First-principles data

| Compound | Symmetry | Case | Method | Bulk modulus B [GPa] | measured |
|---|---|---|---|---|---|
| GaMo2V3C4 | P-6m2 | no spin | DFT (r2SCAN) | 261 | - |
| Hg3Zr2Ge2Te2 | I4/mmm | - | DFT (r2SCAN) | 37 | - |
| AlNi2LiO6 | C2/m | - | r²SCAN+rVV10 | 92 | - |
| B2 AlNi | - | - | DFT (r2SCAN) | 178 | bulk modulus = 166 GPa |